{"formula": "perovskite CaCrO3", "case": "bands: r2scan", "xc": "constrained RPA (on r²SCAN's bands without spin)", "Hubbard parameter U of the frontier d bands in the constrained random-phase approximation [eV]": 2.8, "constrained-RPA Hund's rule coupling in the frontier d manifold [eV]": 0.41, "U/W for the frontier d manifold in the constrained random-phase approximation": 1.32, "ratio (cost of electron transfer between two ions)/(orbital broadening by hopping)": 0.99}